Simulation summary

## Cr-Pd compound CrPd$_{8}$ (I4/mmm, no. 139)
DFT (PBEsol) results
density of states within about 0.4 eV of the Fermi level: 1.367 states/eV per atom
spin polarisation near the Fermi level: 33.55 %
largest spin moment on one atom: 2.547 μB

## Hf-Fe-Al compound HfFe$_{4}$Al (F$\bar{4}$3m, no. 216)
DFT (PBEsol) results
density of states within about 0.4 eV of the Fermi level: 0.801 states/eV per atom
spin polarisation near the Fermi level: 0.61 %
largest spin moment on one atom: 1.611 μB

## CdCu5As2S6Se2 (Pm), far pair
r2SCAN+SOC results
density of states within about 0.4 eV of the Fermi level: 0.288 states/eV per atom

## Ti-Ag-In compound Ti$_{12}$AgIn$_{3}$ (P4/mmm, no. 123), Ag$_\text{In}$ (q = 0) center (site 2 of 2), 32-atom cell
DFT (r2SCAN) results
density of states within about 0.4 eV of the Fermi level: 1.282 states/eV per atom

## hafnium vanadium nitride (Hf$_{2}$VN$_{3}$) (P$\bar{3}$m1, no. 164), Vac$_\text{N}$ (q = 0) center (next to 6 Hf), 24-atom cell
hybrid DFT (HSE06) results
density of states within about 0.4 eV of the Fermi level: 0.279 states/eV per atom
spin polarisation near the Fermi level: 31.59 %
net spin moment of the cell: 9.121 μB
largest spin moment on one atom: 2.103 μB

## OPRuY (P4/nmm, no. 129), Ru$_\text{Y}$ (q = 0) center, 32-atom cell
DFT (PBEsol) results
remark: doubtful: the average over energy may be far from the value at the Fermi level itself, and can even change the other way
density of states within about 0.4 eV of the Fermi level: 0.353 states/eV per atom

## Ni-Ga-Sn compound NiGaSn (F$\bar{4}$3m, no. 216), Sn$_\text{i}$ (q = 0) center, 24-atom cell
r2SCAN+rVV10 results
density of states within about 0.4 eV of the Fermi level: 0.320 states/eV per atom

## nickel platinum bismuth oxide (NiPtBi$_{2}$O$_{8}$) (P2/m, no. 10)
PBEsol+SOC results
density of states within about 0.4 eV of the Fermi level: 0.317 states/eV per atom
largest spin moment on one atom: 1.166 μB
largest orbital moment on one atom, in size: 0.179 μB

## CaZnIn (P31m), Ni substituting for Zn, 1 in 9
DFT (r2SCAN) results
density of states within about 0.4 eV of the Fermi level: 0.553 states/eV per atom

## Ag-Cu-Al compound Ag$_{2}$CuAl (P4mm, no. 99)
hybrid DFT (HSE06) results
density of states within about 0.4 eV of the Fermi level: 0.216 states/eV per atom

## NbMo4PtAl2 (Pm)
DFT (r2SCAN) results
density of states within about 0.4 eV of the Fermi level: 0.610 states/eV per atom

## CrPd5Ru3 (Imm2)
DFT (r2SCAN) results
density of states within about 0.4 eV of the Fermi level: 1.014 states/eV per atom

## ordered Hf$_{0.5}$Zr$_{0.5}$Zn$_{2}$ (F$\bar{4}$3m, no. 216), V$_\text{Zn}$ (q = 0) center, 24-atom cell
DFT (r2SCAN) results
density of states within about 0.4 eV of the Fermi level: 0.926 states/eV per atom

## Mg-Sc-Ni compound Mg$_{2}$Sc$_{3}$Ni$_{3}$ (P6$_{3}$/mcm, no. 193), Au$_\text{Ni}$ center, 1 in 12
HSE12s results
density of states within about 0.4 eV of the Fermi level: 0.627 states/eV per atom

## Zr4S5SeTe2 (Pm), Br substituting for S (site 5 of 5), 1 in 15
r2SCAN+D3(BJ) results
density of states within about 0.4 eV of the Fermi level: 0.286 states/eV per atom

## Ga3AlSb4 (I222), Cd substituting for Ga (site 2 of 2), 1 in 9
rMS-RPBEl results
density of states within about 0.4 eV of the Fermi level: 0.388 states/eV per atom